Within r²SCAN, Ni2ZnSn3Pb (space group Cm) is found to have a crystal density of 8.809 g/cm3, a mean distance to the closest neighbouring atom of 2.603 Å, a unit cell dimension a of 17.56 Å, a lattice parameter b of 4.316 Å, a cell length c of 7.500 Å and a β angle of the conventional unit cell of 98.21 °. Within r²SCAN, monoclinic ordered Cd0.2Hg0.8Se0.3S0.1Te0.6 (space group Pm, No. 6) is found to have a crystal density of 7.265 g/cm3, a mean distance to the closest neighbouring atom of 2.732 Å, a unit cell dimension a of 7.819 Å, a lattice parameter b of 4.537 Å, a cell length c of 18.63 Å and a β angle of the conventional unit cell of 97.87 °. Zr4S3OH4Br4 (space group R3m) was studied in r2SCAN+D3(BJ), where its crystal density equals 4.722 g/cm3, its mean distance to the closest neighbouring atom equals 2.301 Å, its unit cell dimension a equals 7.006 Å, its cell length c equals 19.87 Å, its mean S–neighbor distance (6 nearest neighbors) equals 2.618 Å and its mean O–neighbor distance (6 nearest neighbors) equals 2.238 Å. tetragonal YNbSe4 (space group I41/a, No. 88) was studied in r²SCAN, where its crystal density equals 5.201 g/cm3, its mean distance to the closest neighbouring atom equals 2.511 Å, its unit cell dimension a equals 6.593 Å, its cell length c equals 14.62 Å and its mean Nb–neighbor distance (4 nearest neighbors) equals 2.421 Å.